Simulation summary

(dimethylamino)dimethyl(octyl)silane adsorbed on a-HfO2 slab with 6.7 surface OH per nm² (2.39 nm² cell) was studied in r2SCAN+rVV10 (remark: includes a rearrangement of the surface; one patch of a glass that a learned potential made), where its supercell dipole moment change due to adsorption, positive when the positive end points to the vacuum equals 0.29 e Å, its zero-point energy correction to the adsorption energy equals 0.01 eV and its molar entropy of adsorption (harmonic) at 250 °C and 1 bar equals -236 J/(mol K).